Simulation summary

## Ba₃O₉Ti₂Zr (No. 25), +3.38% shear strain between [100] and [010]
rigid-ion Morse (force field) results
remark: doubtful
energy relative to the unstrained cell: 5.308 meV/atom
shear stress: 3.721 GPa

## ordered Mg₀.₄Cd₀.₄Hg₀.₂Se (No. 156), +1.5% biaxial strain in the (11-20) plane
DFT-PBE results
energy relative to the unstrained cell: 2.484 meV/atom
mean in-plane stress, positive in tension: 0.987 GPa

## BaO₆SnSrZr (No. 216), +1.6% biaxial strain in the (001) plane
rigid-ion Morse (force field) results
energy relative to the unstrained cell: 7.578 meV/atom
mean in-plane stress, positive in tension: 5.166 GPa

## Ga4NPAs2 (I-4), +2% biaxial strain in the (001) plane, other dimensions held
PET-OMAD-S (machine-learned potential) results
energy relative to the unstrained cell: 8.822 meV/atom
mean in-plane stress, positive in tension: 3.619 GPa

## AgCl₆Rb₂Sc (No. 123), +3% uniaxial strain along [110]
SevenNet-l3i5 (machine-learned potential) results
energy relative to the unstrained cell: 1.763 meV/atom
uniaxial stress, positive in tension: 0.614 GPa

## ordered Hf₀.₂₅Zr₀.₇₅Se₂ (No. 164), +0.8% biaxial strain in the (0001) plane
GFN1-xTB (tight binding) results
remark: doubtful: it relaxed to a cell whose proportions differ from the given one's by over 8%
energy relative to the unstrained cell: 0.969 meV/atom
mean in-plane stress, positive in tension: 0.775 GPa

## Al3SbAs2 (P3m1), +6.75% shear strain between [11-20] and [1-100]
DFT-PBE results
energy relative to the unstrained cell: 13.88 meV/atom
shear stress: 2.557 GPa

## Si2GeSn (Pm), +4.5% biaxial strain in the (010) plane
GFN1-xTB (tight binding) results
energy relative to the unstrained cell: 29.86 meV/atom
mean in-plane stress, positive in tension: 3.386 GPa

## ordered CsCdCl₁.₅Br₁.₅ (No. 187), +2% biaxial strain in the (10-10) plane
DFT-PBE results
energy relative to the unstrained cell: 1.730 meV/atom
mean in-plane stress, positive in tension: 0.474 GPa

## ordered Ge₀.₂₅Si₀.₇₅ (No. 6), -3% biaxial strain in the (001) plane
MACE-MPA-0 (machine-learned potential) results
energy relative to the unstrained cell: 23.07 meV/atom
mean in-plane stress, positive in tension: -6.064 GPa

## B₂CoMn (No. 31), -0.8% uniaxial strain along [100]
MACE-MPA-0 (machine-learned potential) results
energy relative to the unstrained cell: 0.392 meV/atom
uniaxial stress, positive in tension: -2.023 GPa

## Cu₃MnNi₄ (No. 139), +1% biaxial strain in the (001) plane
MACE-MPA-0 (machine-learned potential) results
energy relative to the unstrained cell: 1.178 meV/atom
mean in-plane stress, positive in tension: 1.572 GPa

## NiAl7 (P-6m2), +1.5% biaxial strain in the (0001) plane
PET-OMat-S (machine-learned potential) results
energy relative to the unstrained cell: 2.796 meV/atom
mean in-plane stress, positive in tension: 1.756 GPa

## elpasolite Cs2LiLaCl6 (Fm-3m), +0.75% shear strain between [001] and [110]
DFT-PBEsol results
energy relative to the unstrained cell: 0.053 meV/atom
shear stress: 0.078 GPa

## MoS₆TiW, two-dimensional crystal, -0.5% uniaxial strain in its plane, at right angles to a shortest lattice vector
GFN1-xTB (tight binding) results
energy relative to the unstrained cell: 0.093 meV/atom
uniaxial stress, positive in tension: -0.370 N/m

## BaCu₂S₂ (No. 139), +1% uniaxial strain along [100]
PBE+D3 results
energy relative to the unstrained cell: 0.687 meV/atom
uniaxial stress, positive in tension: 1.154 GPa

## BaFe2S3 (Cmcm), +0.75% uniaxial strain along [100]
PET-MAD-S 1.6 (machine-learned potential) results
energy relative to the unstrained cell: 0.228 meV/atom
uniaxial stress, positive in tension: 0.492 GPa

## gallium arsenide, +3% uniaxial strain along [110], other dimensions held
bond-order (force field) results
energy relative to the unstrained cell: 8.239 meV/atom
uniaxial stress, positive in tension: 3.803 GPa

## ordered W₀.₅Mo₀.₅ (No. 65), +2.4% biaxial strain in the (100) plane
EAM (force field) results
energy relative to the unstrained cell: 29.69 meV/atom
mean in-plane stress, positive in tension: 12.11 GPa

## tetragonal BaTiO3 (P4mm), +2.4% biaxial strain in the (110) plane
rigid-ion Morse (force field) results
remark: doubtful
energy relative to the unstrained cell: 15.21 meV/atom
mean in-plane stress, positive in tension: 7.618 GPa

## 4H-silver, +2.4% biaxial strain in the (0001) plane, other dimensions held
DFT-PBEsol results
remark: doubtful
energy relative to the unstrained cell: 13.80 meV/atom

## Mo₂W₅ (No. 69), -3% biaxial strain in the (001) plane
PET-OMat-S (machine-learned potential) results
energy relative to the unstrained cell: 48.26 meV/atom
mean in-plane stress, positive in tension: -17.05 GPa

## Cd2PI (P3m1), +3% uniaxial strain along [11-20]
MACE-MPA-0 (machine-learned potential) results
energy relative to the unstrained cell: 2.742 meV/atom
uniaxial stress, positive in tension: 0.957 GPa

## Cu3AsS4 (Pmn21), +0.8% biaxial strain in the (001) plane
PBEsol+D3(BJ) results
energy relative to the unstrained cell: 1.073 meV/atom
mean in-plane stress, positive in tension: 1.263 GPa

## ordered FeS₀.₅Te₀.₅, two-dimensional crystal, +1.2% uniaxial strain in its plane, at right angles to a shortest lattice vector
BLYP results
remark: doubtful
energy relative to the unstrained cell: 11.58 meV/atom
uniaxial stress, positive in tension: 2.004 N/m

## ordered Nb₄NiSn₀.₅Si₀.₅ (No. 89), +1.5% biaxial strain in the (110) plane
PET-MAD-S 1.6 (machine-learned potential) results
energy relative to the unstrained cell: 6.279 meV/atom
mean in-plane stress, positive in tension: 3.914 GPa

## ordered InP₀.₅As₀.₅ (No. 31), +0.75% shear strain between [010] and [001]
PET-OMAD-S (machine-learned potential) results
energy relative to the unstrained cell: 0.127 meV/atom
shear stress: 0.189 GPa

## ordered GaSe₀.₆₂₅S₀.₃₇₅ (No. 8), -3.6% biaxial strain in the (100) plane
PBE+D3(BJ) results
energy relative to the unstrained cell: 25.34 meV/atom
mean in-plane stress, positive in tension: -4.930 GPa

## ordered In₀.₂₅Ga₀.₂₅Al₀.₅P (No. 8), -1.5% biaxial strain in the (001) plane
PET-OMat-S (machine-learned potential) results
energy relative to the unstrained cell: 4.094 meV/atom
mean in-plane stress, positive in tension: -2.042 GPa

## ordered Ge₀.₇₅Sn₀.₂₅ (No. 115), +2% biaxial strain in the (100) plane, other dimensions held
GFN1-xTB (tight binding) results
energy relative to the unstrained cell: 9.704 meV/atom
mean in-plane stress, positive in tension: 2.805 GPa

## ordered Sn₀.₂₅Ge₀.₂₅Si₀.₅O₂ (No. 1), +1% biaxial strain in the (001) plane, other dimensions held
PET-MAD-S 1.6 (machine-learned potential) results
energy relative to the unstrained cell: 0.333 meV/atom
mean in-plane stress, positive in tension: 0.345 GPa

## KLaO₆TiZr (No. 82), +1.5% biaxial strain in the (001) plane
DFT-PBEsol results
energy relative to the unstrained cell: 5.053 meV/atom
mean in-plane stress, positive in tension: 4.433 GPa